tetragonal KAgO [P4/nmm] | OFR2 (remark: doubtful: the gap is so narrow that the bands may be crossed or inverted) | calculated band gap: 0.07 eV
rhombohedral KRuSe₂ [R3m] | HSE06 hybrid DFT (remark: doubtful: the run may have ended in a false, metastable or unconverged electronic or spin state) | calculated band gap: 0.00 eV
rhombohedral PdMgF₆ [R3̄] | DD-RSH-CAM | calculated band gap: 7.81 eV
ReTiMo2Te8 [Pmm2] | HSE06 hybrid DFT | calculated band gap: 0.00 eV